Calculated properties

rVV10 gives TaNb2Se6H3 (Cm) a B_0 of 53 GPa.